First-principles data

Ni3B (Pnma), -2.4% uniaxial strain along [010] by r2SCAN => longest distance from B to its first shell of neighbours 2.216 Å, mean transverse strain 0.860 %
RuB4 (Pnnm) by PBE => longest distance from B to its first shell of neighbours 2.228 Å